Q: What does HSE give for Ag2ZnSiTe4 (space group I-4)?
A: The calculated band-gap energy is 1.56 eV.